DFT results

RuOCl$_2$ (Immm, No. 71), at T = 300 K by r2SCAN+rVV10 (remark: These force constants put the top of the spectrum at 860 cm⁻¹, where frozen waves give 912, so the fit is doubtful) → lattice thermal conductivity within one 100 nm grain (a) 27 W/(m K), lattice thermal conductivity within one 100 nm grain (b) 43 W/(m K), lattice thermal conductivity within one 100 nm grain (c) 1.1 W/(m K)